Within DD-PBE0 on HSE06 geometries, a C-for-O substitution in wurtzite zinc(II) oxide (charge +1, spin 3/2, about C3v symmetry, nucleus: O with 4 Zn at 1.94 to 1.99 Å, 3.22 Å from the atom with the most spin, mean of 3 alike) (remark: this charge is never the stable one) is found to have an a_iso(¹⁷O) of -4.07 MHz, a ¹⁷O anisotropic hfi parameter (A∥ − a)/2 of -2.78 MHz, a ¹⁷O quadrupole coupling constant of -0.54 MHz and an atomic spin population (Voronoi partitioning) of 0.044 electrons.

A C-for-Al substitution paired with the O self-interstitial in alpha-aluminium oxide (charge +2, spin 1/2, about C1 symmetry, nucleus: O with 3 Al at 1.86 to 1.93 Å and 1 O at 2.08 Å, with the most spin) was studied in DD-PBE0 on HSE06 geometries, where its a_iso(¹⁷O) equals -72.9 MHz, its ¹⁷O anisotropic hfi parameter (A∥ − a)/2 equals -127 MHz, its ¹⁷O quadrupole coupling constant equals -12.6 MHz and its atomic spin population (Voronoi partitioning) equals 0.787 electrons.

Within HSE06, a P-for-Si substitution paired with a P-for-Si substitution in α-quartz silicon dioxide in P3_221, trigonal (charge +1, spin 1/2, about C1 symmetry, nucleus: O with 2 P at 1.50 to 1.93 Å, 1.93 Å from the atom with the most spin) (remark: this charge is never the stable one) is found to have an a_iso(¹⁷O) of -207 MHz, a ¹⁷O anisotropic hfi parameter (A∥ − a)/2 of -24.5 MHz, a ¹⁷O quadrupole coupling constant of -6.66 MHz, a η_EFG of 0.47, an atomic spin population (Voronoi partitioning) of 0.167 electrons and a Ns↑ − Ns↓ in the atom's PAW sphere of 0.023 electrons.

Within DD-PBE0 on HSE06 geometries, a Ni-for-Hf substitution in monoclinic hafnium dioxide in P2_1/c, monoclinic (charge 0, spin 1, about C1 symmetry, nucleus: O with 1 Ni at 2.18 Å and 2 Hf at 2.21 to 2.25 Å, 2.18 Å from the atom with the most spin) (remark: the ground state is unsure) is found to have an a_iso(¹⁷O) of -45.2 MHz, a ¹⁷O anisotropic hfi parameter (A∥ − a)/2 of -62.6 MHz, a ¹⁷O quadrupole coupling constant of -14.7 MHz and an atomic spin population (Voronoi partitioning) of 0.940 electrons.

Within HSE06, a Fe-for-Zr substitution in m-zirconium oxide (charge +2, spin 3, about C1 symmetry, nucleus: O with 3 Zr at 2.15 to 2.24 Å, 2.94 Å from the atom with the most spin) is found to have an a_iso(¹⁷O) of -8.28 MHz, a ¹⁷O anisotropic hfi parameter (A∥ − a)/2 of -20.3 MHz, a ¹⁷O quadrupole coupling constant of -13.0 MHz, a η_EFG of 0.03, an atomic spin population (Voronoi partitioning) of 0.786 electrons and a Ns↑ − Ns↓ in the atom's PAW sphere of 0.012 electrons.

Within r²SCAN on HSE06 geometries, Hf on In's site next to interstitial O in InGaZnO4 in P2/m (Ga and Zn ordered in rows, charge +2, spin 1/2, on the In site with 6 O at a mean 2.19 Å, about Cs symmetry, nucleus: O with 1 O at 1.32 Å, 1 Ga at 2.22 Å and 1 Hf at 2.30 Å, part of the defect and with the most spin) (remark: in a test radical the isotropic part was over 25% off the all-electron value) is found to have an a_iso(¹⁷O) of -62.6 MHz and a ¹⁷O anisotropic hfi parameter (A∥ − a)/2 of -83.0 MHz.